Simulation summary

crystal; case; method; remark; initial-state Ga 1s core-level binding energy shift relative to the Ga average in the defect-free film [eV]; Ga 1s BE shift (initial state only, same atom, defective minus pristine) [eV]
melt-quenched amorphous InGaZnO4 (quench rate 270 K/ps); "Ga atom (bonded to 4 O; 3.45 Å from the defect) at interstitial H (charge +1; as a hydroxyl; nearest metals Ga at 2.4 Å, Zn at 2.4 Å, Zn at 2.6 Å, Zn at 2.9 Å and Zn at 3.2 Å)"; r2SCAN; "not checked against measurements; a learned potential made the glass; without the cell's charged background, about 0.2 eV higher per unit of positive charge; with the core hole its sign may differ"; -0.12; 0.08